Simulation summary

Calculations on Au1 Bi1 Zn1 (Cmcm) with HSE06 yield a calculated band gap of 0.00 eV.

With HSE06, we obtain for Cu2 Nb1 O24 P6 V3 (P1) a calculated band gap of 0.29 eV.

When CeRu4P12 (Im-3) is measured, the band gap is 0.08 eV (filled skutterudite, NMR). Calculations on skutterudite CeRu4P12 with HSE06 yield a calculated band gap of 0.33 eV.

With HSE06, we obtain for La2 Rh2 Sn1 (Immm) a calculated band gap of 0.00 eV.